First-principles data

[r2SCAN] InP in F-43m, Ge on P's site at the P core of the 30° Shockley partial, Burgers vector 1/6⟨112⟩, line along ⟨110⟩, glide plane (111), core structure: glide set, with its core atoms paired along the line, one defect per 16.7 Å of line (remark: this method missed its lab check in Si; includes the potential of a charged line, which depends on the cell): binding energy to the dislocation (positive if they attract, Fermi level 0.49 eV above the valence band) = 0.63 eV, binding energy to the dislocation (positive if they attract, Fermi level 0.99 eV above the valence band) = 0.63 eV
[PBEsol ΔSCF on r²SCAN geometries] monoclinic HfO2 in P21/c, C on O's site next to Sn on Hf's site, charge -2, on the O site with 4 Hf at 2.14 to 2.25 Å, atom: Hf with 6 O at 2.08 to 2.27 Å and 1 C at 2.18 Å, 2.2 Å from the defect (remark: such values missed their lab check, which had only other elements; the frozen core may make Hf's shifts 10 to 20% too large): core-level Hf 4f binding-energy shift (relative to the perfect crystal) = -1.25 eV
[ωB97M-V//ωB97X-D3(BJ)] gas-phase electron-impact dissociative ionization Mo(O)HCl + e⁻ → MoHCl⁺ (rearranged) + O + 2e⁻ (remark: not checked against measurements): thermochemical threshold energy at 0 K = 14.57 eV
[r2SCAN] non-crystalline In–Ga–Zn oxide with [In]:[Ga]:[Zn] = 2:3:1, O atom (bonded to 1 In and 2 Ga; 2.65 Å from the defect) at an O vacancy holding two H (charge 0; as two H on metals; the missing O was bonded to 1 In and 2 Ga; nearest metals Ga at 1.8 Å, In at 2.1 Å, Ga at 2.5 Å, Zn at 3.3 Å and Ga at 3.4 Å) (remark: such values missed their lab check; a learned potential made the glass): quadrupole coupling C_Q of ¹⁷O = 4.86 MHz, field-gradient asymmetry η = 0.55